formula, space group, system, theory, remark, surface energy γ [J/m²]
(100) Pt8Ge surface, I4/mmm, 4.1 Å thick film, SCAN+rVV10, doubtful: it includes the strain energy of another functional's geometry, 2.50